DFT results

1. Ba2RhAg intermetallic (P63/mmc, #194): phonons alone in r2SCAN, at 300 K mean free path of electrons at 300 K in r2SCAN, with any correction for spin-orbit coupling 30.1 nm, phonon-limited resistivity at 300 K 29.97 μΩ cm
2. ordered Mg0.5Cd0.5Se (Pna21, #33), temperature: 300: Boltzmann equation in r2SCAN mean lattice thermal conductivity at 300 K by the Boltzmann equation in r2SCAN 4.77 W/(m K), lattice thermal conductivity in its worst direction at 300 K by the Boltzmann equation in r2SCAN 4.44 W/(m K), ratio of the best direction's lattice thermal conductivity to the worst's at 300 K by the Boltzmann equation in r2SCAN 1.18, mean width of the phonons, as a share of their frequency, in r2SCAN at 300 K 1.1 %
3. olivine-type Ca2Se4Si: the Bethe-Salpeter equation (on r2SCAN's bands) binding energy of the lowest singlet exciton by the Bethe-Salpeter equation 0.477 eV, height of the lowest singlet exciton above the lowest triplet 126.5 meV, best-polarised oscillator strength of the first bright exciton 0.4 per nm³, total oscillator strength of the first bright exciton 0.15 per nm³, separation of the lowest singlet from the first that isn't dark 0.000 meV, height of the first bright exciton above the lowest singlet 415 meV
4. LiPd2In4 intermetallic (P4/mmm, #123): DFT (r2SCAN) resistivity at 300 K of a square wire 8 nm wide in r2SCAN, with any correction for spin-orbit coupling 20.4 μΩ cm, Drude lifetime of the electrons at 300 K in r2SCAN, with any correction for spin-orbit coupling 11.7 fs, phonon-limited resistivity at 77 K by Ziman's formula 1.52 μΩ cm, plasma energy in r2SCAN, with any correction for spin-orbit coupling 7.42 eV, rise of the phonon-limited resistivity with temperature at 300 K in r2SCAN, with any correction for spin-orbit coupling 0.349 % per K, ratio of the highest to the lowest resistivity by direction in r2SCAN, with any correction for spin-orbit coupling 1.11